First-principles data

NbV3C2N2 (Pmm2) | LAK | computed E_g: 0.00 eV
CrMoIr8 (P4/m) | r²SCAN | min. optical phonon freq. at Γ (imag. as negative): 119.2 cm^-1
ordered AgCuAl3.5In0.5 (Fmm2) | HSE | density of states within about 0.4 eV of the Fermi energy: 0.237 states/eV per atom | maximum phonon frequency at Γ (simulation cell): 305.5 cm^-1 | mixing enthalpy with respect to P4/mmm AgCuIn4 and P4/mmm AgCuAl4: 25.16 meV per atom
AlSc2N3 (Immm), [010] axis strained uniaxially by +3.6% | DD-RSH-CAM | computed lowest direct bandgap: 3.197 eV
CuSbAs2 (I-42d) | HISS | mean atomic volume: 23.9 A^3/atom
Bi4SnSe7 (P-3m1) | r2SCAN+rVV10 | min. optical phonon freq. at Γ (imag. as negative): 15.68 cm^-1
zinc silicon nitride (I-42d), +1% equibiaxial strain in (110) | HSE | lattice parameter a: 4.457 angstrom | lattice parameter c: 8.371 angstrom | calculated density: 4.853 g/cm³ | mean NN distance: 1.824 angstrom | shortest center-to-vertex distance in the Si coordination polyhedron: 1.750 angstrom | distance from Si to its farthest first-shell neighbor: 1.754 angstrom
AlNiCrTi (F-43m), [001] axis strained uniaxially by +1.2% | MACE-MPA-0 (machine-learned potential) | mean atomic volume: 13.4 A^3/atom